PBE0-D3(BJ)/SMD//B3LYP-D4 run on the aqueous oxidation of the In-N bond of In(OH)2(H2O)-NH2 (a cluster model of InN) by Br2, 3 further explicit waters, etchant at 1 mol/L, multistep oxidation (remark: this method missed its lab check; includes the metal's uptake of water; the metal may hold too few waters) finished: Gibbs free energy of association of the separated reactants into the reactant complex at 25 °C = 23.6 kJ/mol, G(INT1) − G(separated reactants), intact bond, metal with no new group other than water, 25 °C = -6.6 kJ/mol, Gibbs energy of the third transition state relative to the separated reactants (In-Br forms and In-O breaks, 25 °C) = 3.6 kJ/mol
LAK on r2SCAN geometries run on amorphous oxide of Ga and Zn in the atomic ratio 5:1, O atom (bonded to 3 Ga at 1.81 to 2.04 Å), non-defective cell, melt-quench realization 8 (remark: such values missed their lab check; a learned potential made the glass) finished: C_Q (e²qQ/h) of ¹⁷O = 5.14 MHz
ωB97X-D3(BJ) run on the gas-phase oxidative addition Ru(Me-amd)2(CO) + Si2H6 → Ru(Me-amd)2(SiH3)2(CO), Me-amd: N,N'-dimethylacetamidinate (remark: a species has a lower, rearranged form; the bond is only partly broken in the product) finished: Si–Si distance of the broken bond in the product = 2.66 Å, product-state Si–Si bond order from Mayer analysis (bond broken in the reaction) = 0.32, product-state d(Ru–Si) for the shorter new bond = 2.38 Å, Mayer bond order between Ru and Si for the shorter new bond in the product = 0.80, Ru-Si bond distance in the product (longer new bond) = 2.41 Å, Ru-Si Mayer bond order of the longer new bond in the product = 0.71
non-spin-polarized r2SCAN+rVV10//rev-vdW-DF2 in VASP run on the reaction CHCHCHCCH* → CHCHCCH* + CH* on NiSi(010) (remark: the same calculation in rev-vdW-DF2 missed its lab check; these minima needn't be the lowest) finished: forward energy barrier measured from the nearest reactant-side minimum along the reaction path = 0.771 eV, reverse activation barrier from the local minimum immediately after the transition state = 0.835 eV
r2SCAN on HSE06 geometries run on HfO2 in Pca21, Al on Hf's site next to Si on Hf's site, charge 0, spin 1/2, about C1 symmetry, nucleus: O with 1 Al at 1.95 Å and 2 Hf at 2.25 to 2.41 Å, with the most spin (remark: a lower, rearranged state exists; the electron may be partly the host's own; in a test radical the isotropic part was over 25% off the all-electron value) finished: ¹⁷O Fermi contact term = -91.1 MHz, ¹⁷O anisotropic HFCC A_aniso (A∥ = A_iso + 2A_aniso) = -109 MHz
DFT (PBEsol) run on Sn at the metal/ceramic-type coincidence boundary joining Ir(111) to the Si-terminated (111) face of 3C-SiC, area per solute 0.77 nm², supercell with 4:3 surface cells, rotation angle 30°, in-plane strains in SiC of 1.9% and 1.9% (remark: the same calculation in r2SCAN missed its lab check; an idealized interface, with no sites tried inside the SiC; the conductor would break within itself first; includes a transfer of charge that parted faces wouldn't have) finished: effect of solute on work of separation, per solute atom, Rice-Wang (positive = cohesion-enhancing, negative = embrittling), SiC-side fracture surface carrying the solute = -1.58 eV
LDA on r2SCAN+rVV10 geometries run on unsupported 6-cation-layer Hf0.5Zr0.5O2 (001) slab cleaved from the monoclinic P21/c phase, Hf and Zr in alternate planes, 2×1 cell, bare, doped with 1 Sr for Hf and 1 O vacancy per 53 Å² cell, dopants in the outermost cation layer at the face with the lower vacuum level before doping (remark: the same calculation in r2SCAN+rVV10 missed its lab check; includes a lasting rearrangement of the host) finished: E_seg (vs. film center, < 0 favorable) = -2.644 eV per Sr
harmonic transition-state theory on RPBE//rev-vdW-DF2 run on reaction SiH2I2* → SiHI2* + H* on Si-terminated PtSi(011) (axes b < a < c) precovered with 3.8 CH3 per nm², 1.58 nm² surface supercell (remark: any barrier to entering the layer is left out) finished: log10 of the reactive sticking probability at 300 °C, assuming no blocking by the layer = -8.0
ωB97X-V run on the product complex of the gas-phase ligand exchange WH2Cl3 + AlH3 → WH3Cl2 + AlH2Cl, doublet finished: r(Al–Cl) for the bond made in the reaction = 2.10 Å, MBO(Al–Cl) for the bond formed during the reaction = 1.18
HSE06 on r2SCAN geometries run on amorphous Ga-Zn oxide (Ga:Zn = 1:2), O atom (bonded to 1 Ga and 3 Zn; 3.94 Å from the defect) at interstitial H (charge +1; as a hydroxyl; nearest metals Zn at 2.5 Å, Ga at 2.5 Å, Zn at 2.6 Å, Zn at 2.9 Å and Zn at 3.1 Å) (remark: such values missed their lab check; a learned potential made the glass) finished: C_Q (e²qQ/h) of ¹⁷O = 2.55 MHz
collision-limit rate theory on ωB97M-V//ωB97X-D3(BJ) run on protolytic elimination of HI from SiH2I2 + HN(CH3)2 to form SiH2IN(CH3)2 in the gas phase (remark: this method missed its lab check on rates; no saddle was found, and the real rate may be far lower) finished: decadic logarithm of an upper limit on the probability that a collision results in reaction at 100 °C in the high-pressure limit = -1.5, decadic logarithm of an upper limit on the probability that a collision results in reaction at 200 °C in the high-pressure limit = -1.4, decadic logarithm of an upper limit on the probability that a collision results in reaction at 300 °C in the high-pressure limit = -1.4, decadic logarithm of an upper limit on the probability that a collision results in reaction at 400 °C in the high-pressure limit = -1.4
PBEsol on HSE06 geometries run on C in Fd-3m, Ni at a substitutional site, charge 0, spin 1, about C3v symmetry, nucleus: Ni with 4 C at 1.76 to 1.77 Å, part of the defect and with the most spin (remark: transition-metal guests' couplings missed their lab check; much of the isotropic part may be the PAW potential's error; the orbital term is left out, and may be large) finished: ⁶¹Ni isotropic hyperfine coupling constant a_iso = 10.1 MHz